DFT results

1. the reaction N2H4* → 2 NH2* on Mo(110) precovered with 7.1 NH per nm², 1.12 nm² cell: rev-vdW-DF2 (remark: this method missed its lab check on clean surfaces' barriers; the layer has a lower arrangement that the search missed; the search may have missed a lower arrangement of the layer) activation barrier from the adsorbed reactant 0.29 eV, reverse activation barrier from the separately adsorbed products 3.17 eV, energy of the transition state less that on the clean surface, both relative to the gas 0.68 eV